Simulation summary

When a neutral Ca vacancy in CaFe2Al3 (space group Cmcm) (24-atom cell) is calculated with SOGGA, the DOS near E$_{F}$ (about ±0.4 eV) is 0.631 states/eV per atom, the spin polarization around the Fermi energy is -15.94 %, the total spin magnetic moment of the cell is 8.569 μ_B and the largest atomic spin magnetic moment is 1.238 μ_B.
When a neutral tungsten antisite on the silicon site (site 1 of 2) in TiW$_{2}$Si$_{2}$C$_{5}$ (space group R3m) (cell size N$_{atoms}$ = 40) is calculated with HSE06, the DOS near E$_{F}$ (about ±0.4 eV) is 0.261 states/eV per atom.
We ran optB88-vdW on NbGeC$_{2}$ (space group P3m1) and found that its DOS near E$_{F}$ (about ±0.4 eV) is 0.342 states/eV per atom.
When aluminum substituting for arsenic (site 2 of 2) in Sc$_{8}$As$_{3}$Se$_{4}$ (space group C2/m) (1/6 substitution) is calculated with PBEsol, the DOS near E$_{F}$ (about ±0.4 eV) is 0.477 states/eV per atom.
We ran AM05 on a neutral yttrium antisite on the palladium site in Al$_{4}$AuPdY$_{2}$ (space group Amm2) (cell size N$_{atoms}$ = 32) and found that its DOS near E$_{F}$ (about ±0.4 eV) is 0.424 states/eV per atom.
When the neutral germanium vacancy in NiCrGe (space group Cmcm) (cell size N$_{atoms}$ = 24) is calculated with HSE06, the DOS near E$_{F}$ (about ±0.4 eV) is 0.223 states/eV per atom, the total spin magnetic moment of the cell is 0.002 μ_B and the largest atomic spin magnetic moment is 3.491 μ_B.
When the neutral palladium vacancy (9-fold site) in Al$_{6}$Pd$_{4}$Ca (space group P$\bar{6}$m2) (cell size N$_{atoms}$ = 33) is calculated with TM, the DOS near E$_{F}$ (about ±0.4 eV) is 0.355 states/eV per atom.
When Pt$_{6}$Mg$_{2}$B (space group P4/mmm) is calculated with r2SCAN, the DOS near E$_{F}$ (about ±0.4 eV) is 0.495 states/eV per atom.